Calculations on an O atom (bonded to 1 Ga and 2 Zn; 3.61 Å from the defect) at an O vacancy holding one H (charge +1; as H on metal; the missing O was bonded to 2 In and 2 Zn; nearest metals Zn at 1.9 Å, In at 2.0 Å, Zn at 2.3 Å, In at 2.4 Å and Ga at 3.4 Å) in amorphous InGaZnO4 cooled from the melt at 3 K/ps with HSE06 on r2SCAN geometries (remark: such values missed their lab check; a learned potential made the glass) yield a quadrupole coupling C_Q of ¹⁷O of 5.16 MHz.
With HSE06 on r2SCAN geometries, we obtain for an O atom (bonded to 3 Ga; 3.50 Å from the defect) at an O vacancy holding one H (charge -1; as H on metal; the missing O was bonded to 1 In and 2 Ga; nearest metals In at 1.8 Å, Ga at 2.0 Å, Ga at 2.2 Å, Ga at 3.3 Å and Ga at 3.5 Å) in amorphous ternary oxide containing indium and gallium in a mole ratio of 1 to 5 (remark: such values missed their lab check; a learned potential made the glass; metals trap two of the electrons, and in HSE06 such forms are almost never as stable as charge +1) a quadrupole coupling C_Q of ¹⁷O of 5.72 MHz.
With HSE06 on r2SCAN geometries, we obtain for an O atom (bonded to 3 In; 3.31 Å from the defect) at an O vacancy (charge +2; the missing O was bonded to 1 In and 2 Ga; nearest metals Ga at 2.6 Å, In at 2.7 Å, In at 2.9 Å, Ga at 2.9 Å and Ga at 3.5 Å) in amorphous ternary oxide containing indium and gallium in a mole ratio of 2 to 1 (remark: such values missed their lab check; a learned potential made the glass; includes a lasting rearrangement of the glass) a quadrupole coupling C_Q of ¹⁷O of 5.48 MHz.
Calculations on an O atom (bonded to 4 Zn; 2.60 Å from the defect) at an O vacancy (charge +2; the missing O was bonded to 1 Ga and 2 Zn; nearest metals Zn at 1.9 Å, Ga at 2.2 Å, Zn at 2.6 Å, Ga at 3.2 Å and Ga at 3.9 Å) in amorphous ternary oxide containing gallium and zinc in a mole ratio of 1 to 2 with HSE06 on r2SCAN geometries (remark: such values missed their lab check; a learned potential made the glass; includes a lasting rearrangement of the glass) yield a quadrupole coupling C_Q of ¹⁷O of 5.21 MHz.
Calculations on an O atom (bonded to 3 Ga; 2.49 Å from the defect) at an O vacancy holding two H (charge 0; as two H on metals; the missing O was bonded to 3 Ga; nearest metals Ga at 1.7 Å, Ga at 1.9 Å, Ga at 2.0 Å, Ga at 3.2 Å and Zn at 3.2 Å) in amorphous Ga-Zn oxide (Ga:Zn = 5:1) with HSE06 on r2SCAN geometries (remark: such values missed their lab check; a learned potential made the glass; includes a lasting rearrangement of the glass) yield a quadrupole coupling C_Q of ¹⁷O of 5.61 MHz.
Calculations on an O atom (bonded to 2 In and 2 Ga; 2.57 Å from the defect) at interstitial H (charge -1; as a hydroxyl; nearest metals Ga at 2.3 Å, In at 2.7 Å, In at 2.8 Å, In at 3.1 Å and Ga at 3.2 Å) in amorphous indium gallium zinc oxide with an atomic ratio of In:Ga:Zn = 2:3:1 with r2SCAN (remark: such values missed their lab check; a learned potential made the glass; it may ionize in a larger cell; metals trap two of the electrons, and in HSE06 such forms are almost never as stable as charge +1) yield a quadrupole coupling C_Q of ¹⁷O of -3.56 MHz and a field-gradient asymmetry η of 0.43.
With LAK on r2SCAN geometries, we obtain for an O atom (bonded to 2 In and 1 Ga; 3.08 Å from the defect) at an O vacancy with one H 3.6 Å away (charge -1; as H on metal; the missing O was bonded to 1 In and 2 Ga; the metals nearest to the vacant site are In at 1.5 Å, Ga at 1.7 Å, In at 2.5 Å, Ga at 3.0 Å and Ga at 3.3 Å) in amorphous In-Ga oxide (In:Ga = 1:2) (remark: such values missed their lab check; a learned potential made the glass; metals trap two of the electrons, and in HSE06 such forms are almost never as stable as charge +1) a quadrupole coupling C_Q of ¹⁷O of 5.31 MHz.
With LAK on r2SCAN geometries, we obtain for an O atom (bonded to 3 Ga; 2.90 Å from the defect) at an O vacancy holding one H (charge -1; as H on metal; the missing O was bonded to 2 Ga and 1 Zn; nearest metals Zn at 1.6 Å, Ga at 1.7 Å, Ga at 1.9 Å, Ga at 3.2 Å and Ga at 3.2 Å) in amorphous indium gallium zinc oxide with an atomic ratio of In:Ga:Zn = 1:4:1 (remark: such values missed their lab check; a learned potential made the glass; metals trap two of the electrons, and in HSE06 such forms are almost never as stable as charge +1) a quadrupole coupling C_Q of ¹⁷O of 3.87 MHz.